First-principles data

Task: estimate the r2SCAN+rVV10 result for Se1 Si2 [Cmcm] (at a pressure of 2 GPa).
Answer: lowest Γ-point phonon frequency excluding acoustic modes (imaginary reported as negative) 57.50 cm^-1

Q: What does PET-MAD-S 1.6 (machine-learned potential) give for Al1 In1 Sc4 [P-6m2] (applied [0001]–[1-100] shear of +4.5%)?
A: The lowest Γ-point phonon frequency excluding acoustic modes (imaginary reported as negative) is 77.03 cm^-1.